First-principles data

Tin incorporated on the aluminum sublattice in orthorhombic NbCo3Ni3Al in Amm2, #38 (on 1 of 4 sublattice sites) was studied in r²SCAN, where its substitution energy equals 1.33 eV.
Within PET-OMAD-S (machine-learned potential), cadmium incorporated on the magnesium sublattice in tetragonal MgMoRh2 in P4/mmm, #123 (on 1 of 8 sublattice sites) is found to have a substitution energy of 0.51 eV.
Within SOGGA, Sn substituting for In (site 1 of 3) in In3GaAl3P7 in R3m (1 in 9) is found to have a substitution energy of 1.05 eV.
Within vdW-DF3-opt1, scandium incorporated on the hafnium sublattice in orthorhombic HfPtSi in Pnma, #62 (on 1 of 8 sublattice sites) (remark: doubtful: it includes the strain energy of another functional's geometry) is found to have a substitution energy of -0.19 eV.
Sulfur incorporated on the boron sublattice (site 2 of 4) in beta-B3Si (on 1 of 48 sublattice sites) was studied in r²SCAN, where its substitution energy equals 4.59 eV.
Cd substituting for Al in TaIrCoAl in R3m (1 in 8) was studied in r²SCAN, where its substitution energy equals 2.32 eV.
Within HSE06, Sb substituting for Bi in LaCu2BiO2Se2 in P4mm (1 in 4) (remark: doubtful: it includes the strain energy of another functional's geometry) is found to have a substitution energy of 0.21 eV.
Cobalt incorporated on the nickel sublattice (site 2 of 2) in tetragonal TiNi4Al5 in P4/mmm, #123 (on 1 of 16 sublattice sites) was studied in r²SCAN, where its substitution energy equals 0.44 eV.
Within r2SCAN+D3(BJ)-ATM+SOC, lithium incorporated on the palladium sublattice (next to 8 Pd and 4 Ta) in monoclinic TaPd7 in C2/m, #12 (on 1 of 28 sublattice sites) (remark: doubtful: it includes the strain energy of another functional's geometry) is found to have a substitution energy of 0.25 eV.
Germanium incorporated on the nitrogen sublattice in tetragonal LiCa2NSe in P4/mmm, #123 (on 1 of 8 sublattice sites) was studied in GAM (remark: doubtful: it includes the strain energy of another functional's geometry), where its substitution energy equals 3.57 eV.
Within AM05, arsenic incorporated on the silicon sublattice (site 1 of 2) in orthorhombic SrCaAuSi3 in Fmmm, #69 (on 1 of 12 sublattice sites) (remark: doubtful: it includes the strain energy of another functional's geometry) is found to have a substitution energy of -0.01 eV.
Within r2SCAN+rVV10, tungsten incorporated on the silicon sublattice in monoclinic In2Si2O7 in C2/m, #12 (on 1 of 6 sublattice sites) is found to have a substitution energy of 5.38 eV.
Zn substituting for Al in Hf4NiAl in I422 (1 in 4) was studied in PET-OMat-S (machine-learned potential), where its substitution energy equals 0.44 eV.
Within r²SCAN, molybdenum incorporated on the tungsten sublattice in hexagonal WAl5 in P6_322, #182 (on 1 of 6 sublattice sites) is found to have a substitution energy of -0.52 eV.
Sulfur incorporated on the phosphorus sublattice in tetragonal Cd2GeSiP4 in I-4, #82 (on 1 of 20 sublattice sites) was studied in SOGGA (remark: doubtful: it includes the strain energy of another functional's geometry), where its substitution energy equals 0.21 eV.
Silver incorporated on the gold sublattice in tetragonal BaAuZn2Ge in I4mm, #107 (on 1 of 5 sublattice sites) was studied in PET-MAD-S 1.6 (machine-learned potential), where its substitution energy equals 0.84 eV.
Within SOGGA, silicon incorporated on the germanium sublattice (site 1 of 5) in monoclinic Ti4GaGe7 in C2, #5 (on 1 of 28 sublattice sites) (remark: doubtful: it includes the strain energy of another functional's geometry) is found to have a substitution energy of -0.15 eV.
Indium incorporated on the gallium sublattice in monoclinic La5Ga2 in C2/c, #15 (on 1 of 8 sublattice sites) was studied in MACE-MPA-0 (machine-learned potential), where its substitution energy equals -0.03 eV.
Within r²SCAN, vanadium incorporated on the tungsten sublattice in tetragonal WPd3Cu2 in P4/mmm, #123 (on 1 of 4 sublattice sites) is found to have a substitution energy of -0.52 eV.
Within HSE06, aluminum incorporated on the zinc sublattice (site 4 of 4) in triclinic Ir3Zn7 in P-1, #2 (on 1 of 21 sublattice sites) is found to have a substitution energy of -0.58 eV.
Silver incorporated on the manganese sublattice in full-Heusler MnCo2Ge (on 1 of 8 sublattice sites) was studied in r²SCAN (remark: doubtful: the cells may be in different spin or electronic states, so their differences needn't come from the stated change), where its substitution energy equals 2.65 eV.
Chlorine incorporated on the sulfur sublattice (3-fold site) in rhombohedral MgTi4S8 in R-3m, #166 (on 1 of 32 sublattice sites) was studied in vdW-DF3-opt1 (remark: doubtful: it includes the strain energy of another functional's geometry), where its substitution energy equals -0.75 eV.
Sodium incorporated on the potassium sublattice in monoclinic K2P2O5F2 in C2/c, #15 (on 1 of 8 sublattice sites) was studied in PBEsol (remark: doubtful: the cell isn't fully relaxed), where its substitution energy equals 0.42 eV.
Nb substituting for Ti in TiGaAl in I41/amd (1 in 8) was studied in PBEsol, where its substitution energy equals 0.36 eV.